crystal	space group	case	theory	remark	result
clean Si(100) p(2×2) with buckled dimers	-	reaction SiH2(NHtBu)2 → SiH2(NHtBu)* + NHtBu* (dissociative adsorption), 1.18 nm² cell	HSE06-D3(BJ)//r2SCAN+rVV10	r2SCAN+rVV10 missed its lab check on barriers; crowded by its periodic images	activation barrier (from the adsorbed state) 0.54 eV; transition-state energy (relative to the separated reactants) -1.67 eV; reverse barrier 1.11 eV; overall barrier (largest rise from any state to a later one) 0.54 eV
OH-terminated SiO2(101) (α-cristobalite, single silanols, 4.9 OH nm⁻²)	-	etch step (*O)3SiBr + HCl(g) → (*O)2SiBrCl + *OH (HCl breaking the Si-O back bond), 1.63 nm² cell	rev-vdW-DF2//r2SCAN+rVV10	r2SCAN+rVV10 missed its lab check on barriers	activation barrier (from the adsorbed state) 1.72 eV
alpha-AlF3	R-3c, #167	Au interstitial defect, with the pure elements as reservoirs	rev-vdW-DF2 with HSE06 band edges	a lower state may be missing; not checked against measurements	formation energy with Fermi level in mid gap 5.11 eV; most stable charge with Fermi level in mid gap 1 e
ordered Ga0.125Al0.875N	Cm, #8	Gd-for-Al substitution, an ordered alloy, on the 2a site with 4 N neighbours at a mean 1.90 Å	DD-RSH-CAM	-	distance from the Gd atom to its nearest neighbour, N (charge +1) 2.17 Å; displacement of the Gd atom from the lattice site (charge +1) 0.15 Å; distance from the Gd atom to its nearest neighbour, N (charge 0) 2.19 Å; displacement of the Gd atom from the lattice site (charge 0) 0.05 Å
PtAl2	Fm-3m	free-standing 0.83 nm thick (110) film, 4 atomic layers, 300 K, current along [1-10]	PBEsol on rescaled r2SCAN geometries	not checked against measurements	ballistic conductance per width (Fermi level shifted by -0.2 eV) 6.99 G₀/nm; ballistic conductance per width (Fermi level shifted by -0.1 eV) 7.67 G₀/nm; ballistic conductance per width (Fermi level shifted by +0.1 eV) 7.45 G₀/nm; ballistic conductance per width (Fermi level shifted by +0.2 eV) 8.36 G₀/nm
SiHBr2 adsorbed on the W (110) facet	-	-	rev-vdW-DF2	this method missed its lab check; some starts fell apart, so it may be short-lived	formation energy (against HBr(g), SiH4(g) and H2(g)) -3.98 eV
hydroxylated β-Ga2O3(010), with 5.8 terminal OH and 5.8 bridging OH per nm²	-	Ti atom (in Cl3Ti; bonded to 3 Cl, and to 3 O of the surface) of the adsorbed product of the step O-H* + TiCl4 → O-TiCl3* + HCl, coverage 0.73 per nm²	HSE06 ΔSCF on r2SCAN+rVV10 geometries	its lab check passed, but had no case like this; its calibration, in a metal, may not carry over; the product may have lower forms; less sure, as electrons probably drifted into a level that the hole pulls down; less sure for a transition metal in a compound	core-level Ti 2p3/2 binding energy (from the vacuum level of the adsorbate-free surface, calibrated to one measured line) 463.71 eV
amorphous indium-gallium oxide (2:1 In:Ga)	-	In atom (bonded to 6 O at 2.08 to 2.41 Å), defect-free, quenched sample 3	HSE06 on r2SCAN geometries	such values missed their lab check, which had only other elements; a learned potential made the glass	quadrupole coupling C_Q of ¹¹⁵In 329 MHz
rearranged form of amorphous HfO2 with F, then modified (added HF: 5.0 per nm²)	-	recoil ejection of HF from the surface, kick along the outward normal to the group HF as a whole, which has 1 F-Hf bond to the surface and whose F lies 2.49 Å below the highest atom, 1.19 nm² cell at 0 K	HSE06 on r2SCAN geometries	not checked against measurements; a learned potential made the glass	frozen-atom removal energy (to take neutral HF far away with every atom frozen) 1.68 eV
Al3Ti	I4/mmm, #139	chemical (antisite) disorder, D022 structure, long-range order parameter 0.00, where 1 is ordered and 0 random, begun with parallel moments	r2SCAN on PBEsol geometries	a cell changed shape, which a film might not allow; this functional tends to overestimate metals' moments; relaxed without spin	mean size of an atom's magnetic moment 0.01 μB; largest size of an atom's magnetic moment 0.42 μB
gas-phase dissociative electron attachment e⁻ + SeCl(OSiMe3) → Se(OSiMe3) + Cl⁻	-	-	B2GP-PLYP-D3(BJ)//ωB97X-D3(BJ)	not checked against measurements	thermochemical threshold energy at 0 K -0.94 eV
CdSe	P63mc, #186	wurtzite structure, in shear on (0001) along [2-1-10], other stresses relaxed	DFT (r2SCAN)	-	stiffness of the softest long-wavelength acoustic wave (at 24.5% shear strain) 3.0 GPa